Calculated properties

Compound; Space group; System; Theory; Remark; Result; experimental value
AlNiO3; R3c; on the lattice of TiNiO3; HSE06 hybrid DFT; -; largest spin moment on one atom 1.304 μB; -
ε-FeSi; P2_13; P = 8 GPa; DFT-LDA; doubtful: the gap is so narrow that the bands may be crossed or inverted; calculated band gap 0.1 eV; FeSi (B20, P213) at ambient pressure: band gap = 0.06 eV (approximate value)
Zr5Ge3; P63/mcm; -; r2SCAN meta-GGA; -; density of states within about 0.4 eV of the Fermi level 0.492 states/eV per atom; -
Zn6MnO8; Fm-3m; -; vdW-DF2; -; mean electron effective mass 2.57 electron masses; -